Within LDA, Fe8CN (Fm-3m) is found to have a N(E) within ~0.2 eV of E_F of 1.167 states/eV per atom, a spin polarisation of the electronic states near the Fermi level of -53.55 % and a largest single-site spin moment (m_max) of 2.969 μB. HgAsSe2 (R-3m) was studied in PBEsol, where its volume equals 22 Å3/atom. Within PBEsol, InC (Fm-3m) (remark: without LO-TO splitting) is found to have a highest-frequency Γ mode without LO–TO splitting of 356 cm-1. rock-salt CrN was studied in HSE06 (remark: not the ground state), where its net spin moment equals 1.5 μB per atom.